DFT results

HSE06 run on single oxygen vacancy with an added NH unit near the amorphous Al2O3/amorphous InGaZnO4 heterointerface, 0.2 Å into the amorphous InGaZnO4 from interface 1 (remark: one site in one model; the passivant doesn't stay bonded at the defect; includes a wider rearrangement of the stack; an unsure charge correction; this method missed its lab check) finished: transition level above valence band of amorphous InGaZnO4 (+4/+3) = 1.42 eV
r²SCAN-D4//ωB97X-D3(BJ) run on the gas-phase dissociation WSF → WF + S (remark: not checked against measurements) finished: bond dissociation energy at 0 K = 5.78 eV
rev-vdW-DF2 run on reaction Ti(N(CH3)2)2Cl2* → Ti(CH3NCH2)(N(CH3)2)Cl2* + H* on N/Ti-terminated TiN(100) (remark: this method missed its lab check; the barrier may be too low, as DFT didn't follow the whole path) finished: activation barrier from the adsorbed reactant = 1.70 eV, energy of the transition state relative to the gas-phase reactant = -1.68 eV
RPBE on rescaled r²SCAN geometries run on cubic Cu in Fm-3m, no. 225, free-standing 0.72 nm thick (100) film, 4 atomic layers, with 7.8 O atoms/nm² adsorbed in an ordered layer on the top face (remark: this method missed its lab check on elements' work functions) finished: work function (mean of the top and bottom faces) = 4.57 eV
r²SCAN ΔSCF on HSE06 geometries run on a-HfO2/a-SiO2 stack (model 2), O atom (bonded to 2 Si at 1.60 to 1.61 Å with an angle of 137°; 6.2 Å into the amorphous SiO2 from the interface) in a stack (remark: atoms' shifts narrowly missed their lab check; one small model of the interface; includes this model's interface dipole) finished: core-level O 1s binding-energy shift (relative to the mean line inside the amorphous HfO2) = 1.92 eV
harmonic transition-state theory on rev-vdW-DF2 run on splitting of Zn(C2H5)F* into co-products ZnF* and C2H5* on the (111) face of iridium (remark: this method missed its lab check on barriers) finished: log10 of the forward rate constant in s⁻¹ (200 °C) = 8.7, log10 of the forward rate constant in s⁻¹ (300 °C) = 9.3, log10 of the forward rate constant in s⁻¹ (400 °C) = 9.6, log10 of the backward rate constant in s⁻¹ (300 °C, per site at unit coverages) = 2.6, log10 of the reaction probability per collision from the gas (300 °C) = 0.0
r2SCAN run on Zn/Hf co-doped rocksalt GaN with 12.5% Zn and 12.5% Hf on the cation sites, stress-free, one quasi-random Ga36Zn6Hf6N48 cell (remark: not checked against measurements) finished: lattice constant a = 4.291 Å
r²SCAN+rVV10//rev-vdW-DF2 run on c-[C(C(CH2)(CH3))CHCHC(CH3)CHCH] adsorbed on Ru(10-15) (remark: the same calculation in rev-vdW-DF2 missed its lab check) finished: adsorption energy (negative if bound) = -4.55 eV, formation energy (against CH4(g) and H2(g)) = 6.77 eV